Simulation summary

## WGa9 in Pbam
r2SCAN meta-GGA results
volume per atom: 18.0 A^3/atom

## Zn2ZrTiTe6 in Pm, spin polarization neglected
r²SCAN+rVV10 results
enthalpy of formation: -0.73 eV per atom

## La2FeNi9 in Immm
r2SCAN meta-GGA results
volume per atom: 14.2 A^3/atom

## Ta3Mo3C in P4/nmm
r2SCAN meta-GGA results
enthalpy of formation: -0.34 eV per atom

## YCu5O4 in C2/c
r²SCAN+rVV10 results
volume per atom: 13.0 A^3/atom

## zinc-blende aluminum antimonide (3 3 1)
r²SCAN+rVV10 results
remark: may be polar
surface energy σ: 0.97 J/m^2

## SnRuTeO7 in C2
r²SCAN+rVV10 results
enthalpy of formation: -1.30 eV per atom

## GaSn2Sb in P-421m
r²SCAN+rVV10 results
enthalpy of formation: -0.08 eV per atom

## TiSn3Sb5 in P-43n
r²SCAN+rVV10 results
enthalpy of formation: -0.14 eV per atom

## Ba3B2Te6 in R-3c
r2SCAN meta-GGA results
shear modulus of elasticity: 8 GPa
Young's modulus: 22 GPa

## ZnGeSiO5 in Pcca
r2SCAN meta-GGA results
enthalpy of formation: -2.15 eV per atom

## CuGaO in C2/m
r2SCAN meta-GGA results
volume per atom: 11.5 A^3/atom

## Ba2Sc2Se5 in P-1
r2SCAN meta-GGA results
volume per atom: 29.1 A^3/atom

## Zn2SnO4 (zinc orthostannate) in C2/m
r²SCAN+rVV10 results
volume per atom: 12.1 A^3/atom

## Ca2Fe2TaN5 in Pbam
r2SCAN meta-GGA results
volume per atom: 12.1 A^3/atom

## MgAl2Se4 in P-42m
HSE06 hybrid DFT results
theoretical minimum vertical gap between the valence and conduction bands: 3.25 eV

## ThFe2SnC in Cmcm, double counting: fixed, bands: r2scan, kelvin: 600
r²SCAN+DMFT at 600 K with a fixed double counting results
magnetic-ion contribution to the states at the poorer edge of the DMFT gap (0 if there is no gap or a wide band sets it): 0.00 %

## Mg5Be7As8 in Pm
r²SCAN+rVV10 results
theoretical minimum vertical gap between the valence and conduction bands: 1.54 eV

## Zr3N in P6322
r2SCAN meta-GGA results
theoretical density: 6.52 g cm⁻³
cohesive energy (E_coh): 6.50 eV per atom
electronic density of states at the Fermi level N(E_F): 0.385 per eV per atom

## Ni2PdO4 in Cmmm
r²SCAN+U results
shear modulus of elasticity: 73 GPa
Young's modulus: 188 GPa

## VCuSi in P4/nmm
r2SCAN meta-GGA results
enthalpy of formation: -0.32 eV per atom

## LiAgZr2N2S2 in Pm
r2SCAN meta-GGA results
shear modulus of elasticity: 44 GPa
Young's modulus: 112 GPa

## BaReO3 (1 0 0) in Pnnm
r2SCAN meta-GGA results
surface energy σ: 0.45 J/m^2

## P2O5 in Fdd2
r²SCAN+rVV10 results
theoretical density: 2.74 g cm⁻³
decomposition energy (negative if stable): 14 meV/atom
cohesive energy (E_coh): 5.20 eV per atom
lab value: density 2.72 g/cm³ (O-form, orthorhombic); P4O10 (phase not stated): cohesive energy 6734.3 kJ/mol (enthalpy of atomisation at 298 K)

## Y2MoN3 in Pnma
r2SCAN meta-GGA results
enthalpy of formation: -1.47 eV per atom

## VMn2 in P-3m1
r2SCAN meta-GGA results
largest atom-resolved magnetic moment: 3.43 μ_B
μ_0M_s: 0.26 T
absolute spin polarisation at the Fermi level: 33 %

## Nb3V2Mn7 in P4/mmm
r2SCAN meta-GGA results
volume per atom: 14.9 A^3/atom

## SnSb3Te in R-3m
r²SCAN+rVV10 results
K_0: 33 GPa

## Pb5SnO8 in P21212
HSE06, with r²SCAN's spin-orbit correction results
theoretical bandgap of the PV cell absorber: 2.37 eV

## AgF3 in P6122
HSE06 hybrid DFT results
theoretical minimum vertical gap between the valence and conduction bands: 2.28 eV

## Ba2N (dibarium nitride) in R-3m
r2SCAN meta-GGA results
enthalpy of formation: -0.59 eV per atom

## YCoIn2 in C2/m
r2SCAN meta-GGA results
theoretical density: 7.25 g cm⁻³
decomposition energy (negative if stable): 68 meV/atom
cohesive energy (E_coh): 3.79 eV per atom
electronic density of states at the Fermi level N(E_F): 0.54 per eV per atom